Calculated properties

1. uncoated RuO2(110) substrate, ordered monolayer of the carboxylic acid C13H26O2 (R-COOH → RCOO* + H*, R = dodecyl, H* on a surface anion): optB88-vdW on rev-vdW-DF2 geometries (remark: this kind of calculation missed its lab check; r2SCAN+rVV10's magnetism here may be an artefact; at one density or more, not every molecule is bonded to the surface; at one density or more, protons moved, so the layer isn't quite the equation's product; at one density or more, without spin, though the layer may be magnetic) SAM packing density with the lowest energy per adsorbate (2.55 vs 3.4 vs 5.1) 2.55 molecules/nm²